First-principles data

Calculations on a 6-atom Ta cluster on α-cristobalite SiO2(101) with 4.9 F per nm² with r²SCAN+rVV10 (remark: this method missed its lab check; reactions weren't searched for, so a lower one may exist) yield a relative energy of the surface-bond-cleaving geometry versus the lowest-lying intact geometry of -2.37 eV.